- Zn in the symmetric tilt Σ3(112)/[1-10] GB of fcc Rh, solute coverage of one atom per 0.71 nm²: RPBE (remark: the same calculation in r2SCAN missed its lab check) minimum segregation energy over all sites, relative to a substitutional site in bulk Rh (negative if bound) -0.10 eV